Simulation summary

At the LAK on r²SCAN geometries level, a Ga atom (neighbours O at 1.87, 1.90, 1.90, 1.94 and 1.98 Å; nearest metal Ga at 2.69 Å; 4.98 Å from the defect) at an O vacancy holding one H (charge 0; as H on metal; the missing O was bonded to 1 In, 1 Ga and 1 Zn; nearest metals Ga at 1.9 Å, Zn at 2.3 Å, In at 2.3 Å, Zn at 2.7 Å and In at 3.2 Å) in a-InGaZnO4 (low density, 5.24 g/cc) (remark: a learned potential made the glass; it may ionize in a larger cell; this form is never the stable one in HSE06) shows a net s spin on the atom (in its PAW sphere) of 0.004 electrons, a net p spin on the atom (in its PAW sphere) of 0.004 electrons and a net d spin on the atom (in its PAW sphere) of 0.001 electrons.